{"compound": "phosphorus-containing Σ = 3 (111)[1-10] symmetrical tilt (coherent twin) boundary in face-centred cubic Cu", "system": "substitutional at Cu site, 3.01 solute atoms/nm²", "method": "PBEsol + Landauer transport", "remark": "the same calculation in r2SCAN missed its lab check on pure metals' clean boundaries; the solute hardly binds there; the solute's site lies off the boundary plane; may not be converged", "specific resistance added to the clean boundary's [fΩ m²]": 0.198, "specific resistance [fΩ m²]": 0.225, "mean electron reflection probability [%]": 20.0, "Landauer conductance per area [×10¹⁵ S/m²]": 0.8907}
{"compound": "O at the Σ3 symmetric tilt GB (coherent twin, plane (112), axis [1-10]) in bcc Mo", "system": "interstitial segregant, 1.37 atoms/nm² of boundary", "method": "LAK + Landauer transport", "remark": "the same calculation in r2SCAN missed its lab check on pure metals' clean boundaries; may not be converged", "specific resistance added to the clean boundary's [fΩ m²]": 0.117, "specific resistance [fΩ m²]": 0.793, "mean electron reflection probability [%]": 47.8, "Landauer conductance per area [×10¹⁵ S/m²]": 0.6024}